DFT results

At the LAK with a full core hole on r2SCAN geometries level, an O atom (neighbours In at 2.04 Å (which has 5 O), In at 2.11 Å (5 O), In at 2.14 Å (5 O); 2.62 Å from the defect) at an O vacancy (charge +2; the missing O was bonded to 4 In; nearest metals In at 2.1 Å, In at 2.4 Å, In at 2.4 Å, In at 2.7 Å and In at 3.6 Å) in amorphous indium gallium zinc oxide with an atomic ratio of In:Ga:Zn = 10:1:1 (1 eV line broadening, absolute energy scale set by the measured peak of ZnO) (remark: not checked against measurements; a learned potential made the glass) shows an O K-edge absorption cross section at the 1st of 4 peaks of 0.82 Mb, an O K-edge XANES peak height (absolute cross section, 2nd of 4 peaks) of 0.79 Mb, an O K-edge XANES peak cross-section (peak 3 of 4) of 0.53 Mb and an O K-edge XAS intensity at the top of peak 4 of 4 (as a cross section) of 0.49 Mb.

According to LAK with a full core hole on r2SCAN geometries, an O atom (neighbours In at 2.04 Å (which has 6 O), In at 2.07 Å (5 O), In at 2.12 Å (6 O); 2.58 Å from the defect) at an O vacancy (charge 0; the missing O was bonded to 3 In and 1 Ga; nearest metals Ga at 1.6 Å, In at 2.0 Å, In at 2.6 Å, In at 2.6 Å and In at 3.6 Å) in amorphous indium gallium zinc oxide with an atomic ratio of In:Ga:Zn = 3:2:1 (1 eV line broadening, absolute energy scale set by the measured peak of ZnO) (remark: not checked against measurements; a learned potential made the glass) has an O K-edge absorption cross section at the 1st of 2 peaks of 0.97 Mb and an O K-edge XANES peak height (absolute cross section, 2nd of 2 peaks) of 0.84 Mb.

At the LAK with a full core hole on r2SCAN geometries level, an O atom (neighbours Ga at 1.79 Å (which has 4 O), Ga at 1.83 Å (4 O), In at 2.08 Å (5 O)) in a-In-Ga-O (cation ratio In:Ga = 1:2) (pristine, quenched model 7, 1 eV broadening, energies calibrated against the measured ZnO peak) (remark: not checked against measurements; a learned potential made the glass) shows an O K-edge absorption cross section at the 1st of 3 peaks of 1.14 Mb, an O K-edge XANES peak height (absolute cross section, 2nd of 3 peaks) of 0.87 Mb and an O K-edge XANES peak cross-section (peak 3 of 3) of 0.41 Mb.

At the LAK with a full core hole on r2SCAN geometries level, an O atom (neighbours In at 2.07 Å (which has 5 O), In at 2.12 Å (5 O), In at 2.16 Å (5 O)) in a-InGaZnO4 at a low density of 4.75 g/cm³ (pristine, quenched model 8, 1 eV broadening, energies calibrated against the measured ZnO peak) (remark: not checked against measurements; a learned potential made the glass) shows an O K-edge absorption cross section at the 1st of 2 peaks of 0.90 Mb and an O K-edge XANES peak height (absolute cross section, 2nd of 2 peaks) of 0.73 Mb.

At the r2SCAN with half a core hole level, an O atom (of a hydroxyl; neighbours In at 2.06 Å (which has 6 O), In at 2.42 Å (5 O); H at 0.983 Å; 0.98 Å from the defect) at interstitial H (charge +1; as a hydroxyl; nearest metals Ga at 2.4 Å, In at 2.6 Å, Zn at 2.9 Å, In at 3.1 Å and In at 3.2 Å) in amorphous indium gallium zinc oxide with an atomic ratio of In:Ga:Zn = 5:1:6 (1 eV line broadening, absolute energy scale set by the measured peak of ZnO) (remark: not checked against measurements; a learned potential made the glass) shows an O K-edge absorption cross section at the 1st of 3 peaks of 0.76 Mb, an O K-edge XANES peak height (absolute cross section, 2nd of 3 peaks) of 0.96 Mb and an O K-edge XANES peak cross-section (peak 3 of 3) of 1.22 Mb.

According to r2SCAN with a full core hole, an O atom (neighbours Ga at 1.89 Å (which has 5 O), Ga at 1.89 Å (4 O), In at 2.10 Å (5 O)) in a-In-Ga-O (cation ratio In:Ga = 1:1) (pristine, quenched model 6, 1 eV broadening, energies calibrated against the measured ZnO peak) (remark: not checked against measurements; a learned potential made the glass) has an O K-edge absorption cross section at the 1st of 2 peaks of 1.08 Mb and an O K-edge XANES peak height (absolute cross section, 2nd of 2 peaks) of 0.90 Mb.

At the r2SCAN with a full core hole level, an O atom (neighbours Zn at 2.03 Å (which has 4 O), In at 2.15 Å (5 O), In at 2.21 Å (5 O), In at 2.28 Å (6 O); 2.7 Å from the defect) at an O vacancy (charge 0; the missing O was bonded to 1 In and 3 Zn; nearest metals Zn at 1.7 Å, Zn at 1.8 Å, Zn at 2.1 Å, In at 2.2 Å and Zn at 2.9 Å) in a-In-Zn-O (cation ratio In:Zn = 1:5) (1 eV line broadening, absolute energy scale set by the measured peak of ZnO) (remark: not checked against measurements; a learned potential made the glass; it may ionize in a larger cell) shows an O K-edge absorption cross section at the 1st of 3 peaks of 1.08 Mb, an O K-edge XANES peak height (absolute cross section, 2nd of 3 peaks) of 0.76 Mb and an O K-edge XANES peak cross-section (peak 3 of 3) of 0.49 Mb.

According to LAK with a full core hole on r2SCAN geometries, an O atom (neighbours Zn at 1.98 Å (which has 4 O), Zn at 1.99 Å (4 O), Zn at 2.04 Å (4 O), In at 2.24 Å (5 O)) in a-In-Zn-O (cation ratio In:Zn = 1:1) (pristine, quenched model 7, 1 eV broadening, energies calibrated against the measured ZnO peak) (remark: not checked against measurements; a learned potential made the glass) has an O K-edge absorption cross section at the 1st of 3 peaks of 1.14 Mb, an O K-edge XANES peak height (absolute cross section, 2nd of 3 peaks) of 0.85 Mb and an O K-edge XANES peak cross-section (peak 3 of 3) of 0.38 Mb.

According to LAK with a full core hole on r2SCAN geometries, an O atom (neighbours Ga at 1.85 Å (which has 4 O), Ga at 1.86 Å (5 O), Zn at 1.91 Å (4 O)) in amorphous indium gallium zinc oxide with an atomic ratio of In:Ga:Zn = 2:1:3 (pristine, quenched model 1, 1 eV broadening, energies calibrated against the measured ZnO peak) (remark: not checked against measurements; a learned potential made the glass) has an O K-edge absorption cross section at the 1st of 4 peaks of 1.24 Mb, an O K-edge XANES peak height (absolute cross section, 2nd of 4 peaks) of 0.75 Mb, an O K-edge XANES peak cross-section (peak 3 of 4) of 0.62 Mb and an O K-edge XAS intensity at the top of peak 4 of 4 (as a cross section) of 0.44 Mb.

At the LAK with a full core hole on r2SCAN geometries level, an O atom (neighbours Ga at 1.88 Å (which has 5 O), Ga at 2.01 Å (5 O), In at 2.23 Å (5 O), In at 2.65 Å (6 O)) in amorphous In-Ga oxide (In:Ga = 1:5) (defect-free, quenched sample 5, 1 eV broadening, energy scale calibrated to ZnO's measured peak) (remark: not checked against measurements; a learned potential made the glass) shows an O K-edge absorption cross section at the 1st of 3 peaks of 1.10 Mb, an O K-edge XANES peak height (absolute cross section, 2nd of 3 peaks) of 0.76 Mb and an O K-edge XANES peak cross-section (peak 3 of 3) of 0.70 Mb.

According to r2SCAN with half a core hole, an O atom (neighbours Ga at 1.86 Å (which has 4 O), In at 2.18 Å (6 O), In at 2.18 Å (6 O)) in amorphous indium gallium zinc oxide with an atomic ratio of In:Ga:Zn = 4:2:3 (pristine, quenched model 5, 1 eV broadening, energies calibrated against the measured ZnO peak) (remark: not checked against measurements; a learned potential made the glass) has an O K-edge absorption cross section at the 1st of 3 peaks of 1.04 Mb, an O K-edge XANES peak height (absolute cross section, 2nd of 3 peaks) of 1.00 Mb and an O K-edge XANES peak cross-section (peak 3 of 3) of 0.97 Mb.

At the r2SCAN with half a core hole level, an O atom (neighbours Zn at 1.99 Å (which has 5 O), In at 2.18 Å (5 O), In at 2.24 Å (5 O), In at 2.26 Å (6 O)) in amorphous indium gallium zinc oxide with an atomic ratio of In:Ga:Zn = 2:1:2 (pristine, quenched model 6, 1 eV broadening, energies calibrated against the measured ZnO peak) (remark: not checked against measurements; a learned potential made the glass) shows an O K-edge absorption cross section at the 1st of 3 peaks of 1.20 Mb, an O K-edge XANES peak height (absolute cross section, 2nd of 3 peaks) of 0.84 Mb and an O K-edge XANES peak cross-section (peak 3 of 3) of 0.45 Mb.

According to r2SCAN with a full core hole, an O atom (neighbours Ga at 1.80 Å (which has 4 O), In at 2.05 Å (6 O), In at 2.11 Å (6 O)) in a-In-Ga-O (cation ratio In:Ga = 2:1) (defect-free cell from quench 1, reconstructed into a lower-energy geometry, 1 eV spectral smearing, energy scale anchored to the experimental peak of ZnO) (remark: not checked against measurements; a learned potential made the glass) has an O K-edge absorption cross section at the 1st of 2 peaks of 1.02 Mb and an O K-edge XANES peak height (absolute cross section, 2nd of 2 peaks) of 0.94 Mb.

According to r2SCAN with half a core hole, an O atom (neighbours Zn at 1.95 Å (which has 4 O), Zn at 1.99 Å (5 O), Zn at 2.06 Å (5 O), In at 2.16 Å (6 O)) in amorphous In-Ga-Zn oxide (In:Ga:Zn = 1:1:2) (defect-free, quenched sample 6, 1 eV broadening, energy scale calibrated to ZnO's measured peak) (remark: not checked against measurements; a learned potential made the glass) has an O K-edge absorption cross section at the 1st of 4 peaks of 1.13 Mb, an O K-edge XANES peak height (absolute cross section, 2nd of 4 peaks) of 0.71 Mb, an O K-edge XANES peak cross-section (peak 3 of 4) of 0.80 Mb and an O K-edge XAS intensity at the top of peak 4 of 4 (as a cross section) of 0.98 Mb.

According to LAK with a full core hole on r2SCAN geometries, an O atom (neighbours Zn at 1.96 Å (which has 4 O), Zn at 1.98 Å (4 O), In at 2.14 Å (5 O), In at 2.46 Å (5 O); 3.73 Å from the defect) at an O vacancy (charge +2; the missing O was bonded to 5 Zn; nearest metals Zn at 2.0 Å, Zn at 2.1 Å, Zn at 2.1 Å, Zn at 2.5 Å and Zn at 2.5 Å) in amorphous In-Zn oxide (In:Zn = 1:2) (1 eV broadening, energy scale calibrated to ZnO's measured peak) (remark: not checked against measurements; a learned potential made the glass; includes a lasting rearrangement of the glass) has an O K-edge absorption cross section at the 1st of 2 peaks of 0.80 Mb and an O K-edge XANES peak height (absolute cross section, 2nd of 2 peaks) of 0.87 Mb.

At the r2SCAN with half a core hole level, an O atom (neighbours Ga at 1.90 Å (which has 4 O), Ga at 1.93 Å (5 O), Zn at 2.05 Å (6 O), Zn at 2.12 Å (4 O)) in a-Ga-Zn-O (cation ratio Ga:Zn = 2:1) (pristine, quenched model 1, 1 eV broadening, energies calibrated against the measured ZnO peak) (remark: not checked against measurements; a learned potential made the glass) shows an O K-edge absorption cross section at the 1st of 2 peaks of 1.12 Mb and an O K-edge XANES peak height (absolute cross section, 2nd of 2 peaks) of 1.20 Mb.